| formula | space group | case | method | remark | result |
|---|---|---|---|---|---|
| Mn2Hf2CSi2 | I4/mmm | no spin | HISS | doubtful: it includes the strain energy of another functional's geometry | energy referenced to the solution from a ferromagnetic initial guess 770.4 meV per Mn atom |
| CaGaAlSe<sub>3</sub>Te | P1 | - | GGA-PBEsol | - | m<sub>e</sub>* 0.30 mₑ |
| LaNiRuIn<sub>2</sub> | P4/nmm | - | r²SCAN | - | enthalpy of formation -0.3 eV atom⁻¹ |
| TiCu6Al | Pmm2 | - | PBEsol+SOC | - | calculated bandgap 0.0 eV |